DFT results

| formula | symmetry | case | method | remark | work function [eV] |
|---|---|---|---|---|---|
| Mg2Sc2Ir4B | No. 139 | (101) surface, 18.7 Å thick film | DFT-LDA | - | 4.26 |
| In2GaTe3 | No. 139 | (100) surface, 4.3 Å thick film | r²SCAN | doubtful | 4.96 |
| CaPtP | P63/mmc | (11-20) surface, 8.0 Å film | r²SCAN+SOC | - | 3.92 |
| Hf2Ti2VSe10 | No. 12 | nanosheet, N = 2 layers | r²SCAN+D3(BJ)-ATM | - | 5.81 |